SiO₂(101) surface in the α-cristobalite phase with a silanol number of 4.9 OH/nm² (single silanols), etch step (*CH2)SiF3 + HCl(g) → *CH3 + SiClF3(g) (HCl breaking the last Si-C back bond), 1.63 nm² cell | RPBE//r2SCAN+rVV10 (remark: not checked against measurements) | adsorption energy before reaction (negative if bound) -0.16 eV | reaction energy (from the separated reactants to the separated products) -0.79 eV | reaction energy (from the separated reactants to the adsorbed products, before desorption) -0.72 eV | desorption energy of the gaseous product -0.08 eV